First-principles data

Q: What does MACE-MPA-0 (machine-learned potential) give for Ti5Al2CN2 in R-3m?
A: The elastic stiffness coefficient c44 is 121.2 GPa, the Poisson's ratio from the Hill-averaged bulk and shear moduli is 0.216, the polycrystalline longitudinal elastic wave velocity vl is 8.488 km/s, the aggregate shear-wave velocity VS is 5.106 km/s and the Debye temperature derived from elastic moduli is 721.1 K.

Task: estimate the GGA-PBEsol result for MnGa2Al6 in P-62m.
Answer: elastic stiffness coefficient c44 33.29 GPa, Poisson's ratio from the Hill-averaged bulk and shear moduli 0.288, polycrystalline longitudinal elastic wave velocity vl 5.985 km/s, aggregate shear-wave velocity VS 3.265 km/s and Debye temperature derived from elastic moduli 435.4 K

Task: estimate the SevenNet-0 (machine-learned potential) result for Mg4Bi2O in I4/mmm.
Answer: elastic stiffness coefficient c44 4.84 GPa, Poisson's ratio from the Hill-averaged bulk and shear moduli 0.385, polycrystalline longitudinal elastic wave velocity vl 3.334 km/s, aggregate shear-wave velocity VS 1.440 km/s and Debye temperature derived from elastic moduli 172.2 K

Q: What does MACE-MPA-0 (machine-learned potential) give for NiW8 in I4/mmm?
A: The elastic stiffness coefficient c44 is 111.3 GPa, the Poisson's ratio from the Hill-averaged bulk and shear moduli is 0.360, the polycrystalline longitudinal elastic wave velocity vl is 4.907 km/s, the aggregate shear-wave velocity VS is 2.297 km/s and the Debye temperature derived from elastic moduli is 308.3 K.

Q: What does PET-MAD-S 1.6 (machine-learned potential) give for beta-TeO3?
A: The elastic stiffness coefficient c44 is 168.4 GPa, the Poisson's ratio from the Hill-averaged bulk and shear moduli is 0.135, the polycrystalline longitudinal elastic wave velocity vl is 6.394 km/s, the aggregate shear-wave velocity VS is 4.155 km/s and the Debye temperature derived from elastic moduli is 600.1 K.

Q: What does MACE-MPA-0 (machine-learned potential) give for NbAg2 in P6/mmm (cell parameters taken from NbCu2)?
A: The elastic stiffness coefficient c44 is 67.34 GPa, the Poisson's ratio from the Hill-averaged bulk and shear moduli is 0.370, the polycrystalline longitudinal elastic wave velocity vl is 6.777 km/s, the aggregate shear-wave velocity VS is 3.080 km/s and the Debye temperature derived from elastic moduli is 429.1 K.

Task: estimate the GGA-PBEsol result for HfMgTi2Sb2 in I4mm.
Answer: elastic stiffness coefficient c44 13.17 GPa, Poisson's ratio from the Hill-averaged bulk and shear moduli 0.360, polycrystalline longitudinal elastic wave velocity vl 4.228 km/s, aggregate shear-wave velocity VS 1.978 km/s and Debye temperature derived from elastic moduli 242.2 K

Q: What does PET-OMat-S (machine-learned potential) give for ZnVO3 in R-3?
A: The elastic stiffness coefficient c44 is 37.39 GPa, the Poisson's ratio from the Hill-averaged bulk and shear moduli is 0.358, the polycrystalline longitudinal elastic wave velocity vl is 6.649 km/s, the aggregate shear-wave velocity VS is 3.125 km/s and the Debye temperature derived from elastic moduli is 476.5 K.